First-principles data

## triclinic Ge5Nb [P-1, no. 2]
r²SCAN results
density: 6.18 g/cm³
energy above competing phases: 112 meV/atom
cohesive energy: 4.36 eV/atom
states at Fermi level: 0.16 per eV per atom

## monoclinic AgNiPS4 [C2, no. 5]
r2SCAN+rVV10 results
density: 3.67 g/cm³
energy above competing phases: 72 meV/atom
cohesive energy: 3.71 eV/atom

## Ru2O3 [C2/c]
r²SCAN results
density: 7.99 g/cm³
cohesive energy: 5.17 eV/atom
states at Fermi level: 0.104 per eV per atom

## Mn5Co2Al [P4/nmm]
r²SCAN results
density: 6.73 g/cm³
energy above competing phases: -3 meV/atom
cohesive energy: 3.90 eV/atom
states at Fermi level: 0.35 per eV per atom

## monoclinic CaNb3O8 [Cm, no. 8]
r²SCAN results
density: 4.30 g/cm³
energy above competing phases: 96 meV/atom
cohesive energy: 6.60 eV/atom
states at Fermi level: 0.09 per eV per atom

## trigonal Se5Zr3 [P3m1, no. 156]
r2SCAN+rVV10 results
density: 5.78 g/cm³
energy above competing phases: -2 meV/atom
cohesive energy: 5.52 eV/atom
states at Fermi level: 0.41 per eV per atom

## cubic AlGaPd [F-43m, no. 216]
r²SCAN results
density: 6.57 g/cm³
energy above competing phases: 77 meV/atom
cohesive energy: 4.05 eV/atom
states at Fermi level: 0.35 per eV per atom

## triclinic B8Ni [P-1, no. 2]
r²SCAN results
density: 3.60 g/cm³
energy above competing phases: 51 meV/atom
cohesive energy: 6.02 eV/atom
states at Fermi level: 0.09 per eV per atom

## monoclinic zirconyl nitrate [P2_1/c, no. 14]
r2SCAN+rVV10 results
density: 3.12 g/cm³
energy above competing phases: 91 meV/atom
cohesive energy: 4.78 eV/atom

## monoclinic ordered AlTa0.25Nb0.75O4 [Pm, no. 6]
r²SCAN results
density: 4.85 g/cm³
energy above competing phases: 2 meV/atom
cohesive energy: 6.75 eV/atom

## monoclinic CuO5Sc3 [Pm, no. 6]
r²SCAN results
density: 4.09 g/cm³
energy above competing phases: 72 meV/atom
cohesive energy: 6.58 eV/atom

## tetragonal Br6CaCl6Cr3CsRb3 [P4mm, no. 99]
r2SCAN+rVV10 results
density: 3.78 g/cm³
energy above competing phases: 10 meV/atom
cohesive energy: 3.51 eV/atom
states at Fermi level: 0.12 per eV per atom

## Mn2BeC [R-3m]
r²SCAN results
density: 5.40 g/cm³
cohesive energy: 4.42 eV/atom
states at Fermi level: 0.344 per eV per atom

## ThMo2N5 [Pmmn]
r²SCAN results
density: 7.34 g/cm³
cohesive energy: 6.07 eV/atom
states at Fermi level: 0.142 per eV per atom

## monoclinic Be2GeN2O [Cc, no. 9]
r²SCAN results
density: 4.38 g/cm³
energy above competing phases: 130 meV/atom
cohesive energy: 5.35 eV/atom

## orthorhombic B2Ru3Ti [Pnma, no. 62], without spin polarization
r²SCAN results
density: 9.23 g/cm³
cohesive energy: 6.51 eV/atom
states at Fermi level: 0.525 per eV per atom

## trigonal GaMn3NbZr [P-3m1, no. 164]
r²SCAN results
density: 7.36 g/cm³
energy above competing phases: 25 meV/atom
cohesive energy: 4.35 eV/atom
states at Fermi level: 0.70 per eV per atom

## orthorhombic S4Zn2Zr [Pnnm, no. 58]
r2SCAN+rVV10 results
density: 4.04 g/cm³
energy above competing phases: 23 meV/atom
cohesive energy: 4.40 eV/atom

## tetragonal Co4Ga8Mn2Rh [P4/mmm, no. 123]
r²SCAN results
density: 8.26 g/cm³
cohesive energy: 3.79 eV/atom
states at Fermi level: 0.341 per eV per atom

## cubic CMn3Re [Pm-3m, no. 221]
r²SCAN results
density: 10.08 g/cm³
cohesive energy: 4.80 eV/atom
states at Fermi level: 0.159 per eV per atom

## orthorhombic AuO2Ru [Cmc2_1, no. 36]
r²SCAN results
density: 10.89 g/cm³
energy above competing phases: 80 meV/atom
cohesive energy: 4.66 eV/atom
states at Fermi level: 0.33 per eV per atom

## KTl2Fe3O6 [P21]
r2SCAN+rVV10 results
density: 5.77 g/cm³
energy above competing phases: 55 meV/atom
cohesive energy: 4.60 eV/atom

## NiTeO3 [Pnma]
r2SCAN+U+rVV10 results
density: 6.74 g/cm³

## tetragonal ClO3ScSr2 [P4/nmm, no. 129]
r2SCAN+rVV10 results
density: 4.35 g/cm³
energy above competing phases: -26 meV/atom
cohesive energy: 5.96 eV/atom